Calculated properties

* (0001) surface of β-Si3N4 bearing 6.0 NH2 and 6.0 NH per square nanometer, band of the wag of NH2 bonded to Hf and Si (mixed with the skeletal bend at Si bonded to four N; the lower in wavenumber of 2 such; one mode per cell) at the reacting site before the step N-H* + N-Hf(NH2)3* → (N)2Hf(NH2)2* + NH3 (earlier: HfCl4 binds at N-H and loses Cl as HCl, then NH3 replaces the grafted group's Cl with NH2, releasing HCl (three times)), A_cell = 1.5 nm²: r2SCAN+rVV10 (remark: not checked against measurements; less sure, as it couples to atoms that were held) infrared intensity (per cell, field normal to the surface) 0.0 km/mol
* hydroxylated (101) face of α-cristobalite SiO2 with 4.9 OH nm⁻² present as single silanols, band of the O-H stretch of weakly hydrogen-bonded OH bonded to Al and Si (one mode per cell) at the reacting site before the step Al-O-H* + HfCl4 → Al-O-HfCl3* + HCl (earlier: AlMe3 monomer binds at O-H and loses Me as CH4, then H2O replaces the grafted group's Me with OH, releasing CH4 (twice)), A_cell = 1.6 nm²: r2SCAN+rVV10 (remark: not checked against measurements) infrared intensity (per cell, field normal to the surface) 3.8 km/mol